DFT results

* TiZn2Sb in P4/mmm: PET-OMAD-S (machine-learned potential) lowest Γ-point phonon frequency excluding acoustic modes (imaginary reported as negative) 80.08 cm^-1
* Ge3Sn6C in R3m, No. 160: r²SCAN lowest Γ-point phonon frequency excluding acoustic modes (imaginary reported as negative) 28.57 cm^-1